First-principles data

[r²SCAN+rVV10] orthorhombic PuBrCl3 (No. 63): average Bader volume of Pu = 18.7 Å³, average Bader volume of Br = 38.1 Å³, average Bader volume of Cl = 31.2 Å³